Task: estimate the harmonic transition-state theory on optB88-vdW//rev-vdW-DF2 result for the reaction (MeCp)* → cyclo[C(CH2)CHCHCHCH]* + H* on Ru(0001) (remark: the same calculation in rev-vdW-DF2 missed its lab check on barriers).
Answer: log₁₀ of the forward rate constant kf (s⁻¹) at 200 °C 10.8, log₁₀ of the forward rate constant kf (s⁻¹) at 300 °C 11.1, log₁₀ of the forward rate constant kf (s⁻¹) at 400 °C 11.4 and log₁₀(k_−1/s⁻¹), reverse step, per site with θ = 1 for each reacting adsorbate, T = 300 °C 6.4

Q: What does harmonic transition-state theory on optB88-vdW//rev-vdW-DF2 give for the reaction Mo((CH3)3CN)2(N(CH3)2)2* + O* → Mo((CH3)3CN)2(CH3NCH2)(N(CH3)2)* + OH* on Mo(110) precovered with 9.1 O per nm² (1.75 nm² cell) (remark: the same calculation in rev-vdW-DF2 missed its lab check on clean surfaces' barriers; the layer rearranges into a higher form than its reference, and a lower one may exist; may be too fast, as any rise to the separated fragments isn't counted)?
A: The log10 of the forward reaction rate per site in s⁻¹ at unit coverages and 200 °C is -1.4, the log10 of the forward reaction rate per site in s⁻¹ at unit coverages and 300 °C is 1.1 and the log10 of the forward reaction rate per site in s⁻¹ at unit coverages and 400 °C is 2.8.